Simulation summary

| Formula | Symmetry | System | Theory | Remark | Result |
|---|---|---|---|---|---|
| threefold-coordinated (sp²) amorphous BN | - | one Kr atom, at one cell's lowest site, centred 2.87 Å from the nearest atom of the undisturbed glass, closest contact Kr to N 3.05 Å | r2SCAN+rVV10 | not checked against measurements; the glass is a bond-switching model | solution energy (relative to the free gas, negative if bound) 0.03 eV; zero-point energy correction to the solution energy 0.02 eV |
| single Ag_Si defect 4.6 Å beneath the Si-terminated NiSi2(111) surface | - | - | RPBE on rescaled rev-vdW-DF2 geometries | the same calculation in rev-vdW-DF2 missed its lab check on pure metals | E_f(Ag_Si) with respect to solid Ag and Si 0.65 eV |
| bare bixbyite In2O3(111) | - | surface In atom (bonded to 5 O, and to O of the adsorbate; 1.3 Å below the adsorbate-free surface's top heavy atom; one of 2 alike) beside reacted MoO2Cl2 (split into ClMoO2 (on In and O) and Cl (on In)), coverage 0.56 per nm² | r2SCAN ΔSCF on r2SCAN+rVV10 geometries | its lab check passed, but had no case like this; other products may be lower | binding energy offset of the indium 3d5/2 photoemission peak from the substrate's own peak 0.12 eV; initial-state contribution to the In 3d5/2 core-level shift relative to the substrate peak 0.03 eV; In 3d5/2 core-level shift from the substrate line (final-state part only) 0.09 eV |
| α-GaN | - | Pd_i migration, path: the lowest for long-range travel within one plane, charge +2 | PBEsol | a change of spin could lower the barrier; a rival form or path lies close; the supercell may bias an open shell's anisotropy; not checked against measurements | strain derivative of the migration barrier for biaxial strain in the (001) plane (tensile positive) -6 meV/%; lowest (signed) strain coefficient of the migration energy among orientations, under uniaxial tension along [100] -13 meV/%; maximum strain derivative of the migration barrier over orientations, uniaxial stress along [100] (tensile strain positive) 19 meV/% |
| methylated a-SiO2 (SiOCH model) with 2.8 Si-CH3 and 1.4 OH per nm² | - | reaction O-H* + SiH(NMe2)3 → O-Si(NMe2)3* + H2 (SiH(NMe2)3 = tris(dimethylamino)silane), 1.45 nm² cell | optB88-vdW//r2SCAN+rVV10 | r2SCAN+rVV10 missed its lab check on barriers; one patch of a glass that a learned potential made; the slab may have a lower form | activation barrier from the adsorbed state 1.78 eV; ETS − E(separated reactants) 0.71 eV |
| carbon adatom on CH-precovered iridium (111) (3.9 × 10¹⁴ CH per cm²) | - | 1.03 nm² cell | RPBE//rev-vdW-DF2 | the same calculation in rev-vdW-DF2 missed its lab check on clean surfaces | formation energy with CH4(g) and H2(g) as reference states 2.09 eV; weakening of adsorption relative to the clean surface (positive if weaker) 0.35 eV |
| elementary step CH3C(CH3)O* → CH3CCH3* + O* on the Al-terminated (110) surface of γ-TiAl | - | - | RPBE//rev-vdW-DF2 | - | energy barrier for the surface reaction from the adsorbed initial state 0.15 eV; apparent activation energy relative to the gas-phase reactant -0.16 eV |
| ZrAl3(001) surface | I4/mmm, tetragonal | outer planes as cut: Al2/Zr/Al/Al2 at depths of 0.0/2.1/2.2/4.3 Å, axes: 4.0 × 4.0 × 17.3 Å | r2SCAN+rVV10//rev-vdW-DF2 | not checked against measurements | surface energy σ (at mid-range chemical potentials) 1.75 J m-2 |
| gaseous N,N'-di-tert-butylacetamidine (HtBu-amd) | - | C atom (bonded to N and 3 C; C-N 1.47 Å, C-C 1.53 Å), isolated molecule | RPBE ΔSCF on r2SCAN+rVV10 geometries | - | C 1s XPS binding energy on the vacuum scale with single-line experimental calibration 291.37 eV; C 1s binding energy shift relative to C bonded to 4 H in gas-phase CH4 0.53 eV |
| Sn on W's site in amorphous W2C | - | mean over sites | RPBE on r2SCAN geometries | not checked against measurements; a learned potential made the glass | E_sub (vs. bulk Sn and bulk W) 1.96 eV |
| bilayer of α-In2Se3-type In2S3 (fourfold side up) on α-In2Se3-type In2S3 (fourfold side down) in AbBcA CaBbC stacking | - | sites lettered from the bottom, anions in capitals | rev-vdW-DF2 with spin-orbit coupling | not checked against measurements | valence band edge Ev relative to the upper vacuum level (at fractional position 0.37 along the line from Γ to K) -5.667 eV; projected weight of the highest-energy valence band state on layer 1 from the bottom 50 %; projected weight of the highest-energy valence band state on layer 2 from the bottom 50 %; E_CBM at Γ w.r.t. the vacuum above the top surface -4.751 eV; fraction of the CBM probability density in layer 1 from the bottom 50 %; fraction of the CBM probability density in layer 2 from the bottom 50 % |
| Hf(MeCp)2Me(OMe) adsorbed on Si(100)-(2×1), with one H on each dimer atom | - | coverage 0.42 per nm², intact | r2SCAN+rVV10 | - | surface deformation energy 0.01 eV; adsorbate deformation energy 0.00 eV; interaction energy between the distorted adsorbate and distorted surface -0.64 eV; change in nonlocal dispersion energy on adsorption -0.51 eV |
| gaseous MoCl(OMe) | - | name: chloro(methoxo)molybdenum | ωB97X-D3(BJ) | - | zero-point vibrational energy (ZPVE) 1.158 eV; lowest harmonic frequency 66 1/cm; ω_max (harmonic) 3120 1/cm |
| β-ZrF4(100) with one ZrF4 adunit | - | reaction Zr(PMe3)* + PMe3(g) → Zr(PMe3)2* at the added Zr atom (originally bonded to 6 F), 1.54 nm² cell | rev-vdW-DF2//r2SCAN+rVV10 | not checked against measurements; a state may be metastable | reaction energy ΔE for taking up the ligand -1.08 eV |
| the reaction Ru(CH2CHCH2)* + O* → Ru(CH2CHCH)* + OH* on Ru(0001) | - | - | harmonic transition-state theory on optB88-vdW//rev-vdW-DF2 | the same calculation in rev-vdW-DF2 missed its lab check on barriers | log10 of the forward reaction rate per site in s⁻¹ at unit coverages and 200 °C -4.0; log10 of the forward reaction rate per site in s⁻¹ at unit coverages and 300 °C -1.2; log10 of the forward reaction rate per site in s⁻¹ at unit coverages and 400 °C 0.8; log10 kb (s⁻¹ per site, unit coverages) at 300 °C 4.4 |
| gas-phase dissociative ionization e⁻ + Ta(NtBu) → Ta + NtBu⁺ (rearranged) + 2 e⁻ | - | - | r2SCAN-D4//ωB97X-D3(BJ) | not checked against measurements; an atom's spin-orbit lowering may be too small | thermodynamic threshold energy at 0 K 11.62 eV |